Computed values

Q: What does BEEF-vdW give for V_{Sb}^{×} in InGa3As3Sb (R3m, no. 160) (32-atom supercell)?
A: The near-Fermi-level density of states (DOS, window half-width ≈ 0.4 eV) is 0.141 states/eV per atom.

Q: What does PBEsol give for ordered Zr2Ga0.5Al0.5 (P4/mcc, no. 124)?
A: The near-Fermi-level density of states (DOS, window half-width ≈ 0.4 eV) is 1.144 states/eV per atom.

Q: What does rVV10 give for Pt5SSe9 (P3m1) (remark: doubtful)?
A: The near-Fermi-level density of states (DOS, window half-width ≈ 0.4 eV) is 0.296 states/eV per atom.

Task: estimate the AM05 result for Mo2C (I4/mcm, no. 140).
Answer: near-Fermi-level density of states (DOS, window half-width ≈ 0.4 eV) 0.618 states/eV per atom

Task: estimate the LDA result for Ta_{Nb} in Nb2In (I4/mmm, no. 139) (on 1 of 18 sublattice sites).
Answer: near-Fermi-level density of states (DOS, window half-width ≈ 0.4 eV) 0.902 states/eV per atom

Task: estimate the PBEsol result for Zr_{Hf} in Sc5HfCu4 (P4/mmm, no. 123) (on 1 of 4 sublattice sites).
Answer: near-Fermi-level density of states (DOS, window half-width ≈ 0.4 eV) 0.933 states/eV per atom

Task: estimate the PBEsol result for Zn_{In} (next to 6 Ag and 2 In) in Sr3Ag8In3 (C2/m, no. 12) (on 1 of 6 sublattice sites).
Answer: near-Fermi-level density of states (DOS, window half-width ≈ 0.4 eV) 0.432 states/eV per atom

Task: estimate the PBEsol result for W2Si (I4/mcm).
Answer: near-Fermi-level density of states (DOS, window half-width ≈ 0.4 eV) 0.586 states/eV per atom

Q: What does r2SCAN give for O_{i}^{×} in TaNb2Rh3 (P4/mmm, no. 123) (24-atom supercell)?
A: The near-Fermi-level density of states (DOS, window half-width ≈ 0.4 eV) is 0.701 states/eV per atom.

Q: What does PBEsol give for TiPt7 (C2/m)?
A: The near-Fermi-level density of states (DOS, window half-width ≈ 0.4 eV) is 0.825 states/eV per atom.

Task: estimate the WC result for MoPt6Pd (P4/mmm, no. 123).
Answer: near-Fermi-level density of states (DOS, window half-width ≈ 0.4 eV) 0.988 states/eV per atom

Q: What does HSE06 give for a neutral Hf-on-Ga antisite in HfCo2Ga (Fm-3m) (32-atom cell)?
A: The near-Fermi-level density of states (DOS, window half-width ≈ 0.4 eV) is 0.466 states/eV per atom, the spin polarisation near the Fermi level is -6.13 %, the total magnetization of the cell is 10.74 μ_B and the max. atomic spin moment ms is 1.176 μ_B.

Task: estimate the HSE06 result for Hf3Cu2Zn3 (P-62m).
Answer: near-Fermi-level density of states (DOS, window half-width ≈ 0.4 eV) 0.622 states/eV per atom

Task: estimate the HSE12s result for NbIrCo2 (P4/mmm, no. 123).
Answer: near-Fermi-level density of states (DOS, window half-width ≈ 0.4 eV) 0.353 states/eV per atom

Task: estimate the HSE06 result for V_{Au}^{×} (site 1 of 2) in Au2Cu4Sn5Bi (P3m1, no. 156) (36-atom supercell).
Answer: near-Fermi-level density of states (DOS, window half-width ≈ 0.4 eV) 0.306 states/eV per atom

Q: What does rev-vdW-DF2 give for Mg8HfZr3Pb4 (I4/mmm, no. 139)?
A: The near-Fermi-level density of states (DOS, window half-width ≈ 0.4 eV) is 0.505 states/eV per atom.